r²SCAN+rVV10 predicts that MgZnF4 in C2/m has a mean electron effective mass of 0.54 electron masses.
DFT (r2SCAN) gives tetragonal Zr4ZnGa in #97 a bulk modulus of 107 GPa.